Calculated properties

## K16Bi7AlCl40 in Cm
HSEsol results
net magnetization: 0.00 μB per atom

## BaAu3In3 in Pmmn, no. 59
r²SCAN results
net magnetization: 0.00 μB per atom